DFT results

crystal; symmetry; case; method; result; expt.
monoclinic SbAsF6; Pm, no. 6; -; HSE06+D3(BJ); theoretical lowest direct band-gap energy E_dir 6.359 eV; -
orthorhombic ZrTaSiGe; Pmm2, no. 25; -; PET-OMat-S (machine-learned potential); "G_VRH 40.74 GPa; Young's modulus (Voigt–Reuss–Hill average) 111.2 GPa; isotropic Poisson ratio (VRH) 0.364; polycrystalline longitudinal sound velocity 4.658 km s⁻¹; speed of sound (shear waves, polycrystal) 2.152 km s⁻¹; Debye temperature derived from elastic moduli 277.5 K"; -
orthorhombic Ag3CuIn8; C222, no. 21; -0.8% uniaxial strain along [100]; r²SCAN; theoretical E_gap 0.00 eV; -
cubic Sr2CrTiO6; Fm-3m, no. 225; -; r2SCAN+rVV10; total magnetic moment per atom 0.20 Bohr magnetons per atom; -
TaSi; Fm-3m; -; MACE-MPA-0 (machine-learned potential); "polycrystalline longitudinal sound velocity 4.862 km s⁻¹; speed of sound (shear waves, polycrystal) 3.111 km s⁻¹; Debye temperature derived from elastic moduli 401.2 K"; -
Ga4As3P; Cm; -3% biaxial strain in the (001) plane, other dimensions held; GGA-PBEsol; "reciprocal of the direction-averaged inverse hole effective mass 0.177 m0; ΔE vs. the undeformed cell 23.89 meV/atom; mean in-plane stress (negative in compression) -6.020 GPa"; -
rocksalt sodium chloride; -; -; PBE+SOC; formation energy from the elements -1.94 eV atom⁻¹; formation enthalpy = -412 kJ/mol (298 K)
monoclinic Ba2LaSbO6; C2/m, no. 12; -; HSE; theoretical E_gap 5.73 eV; -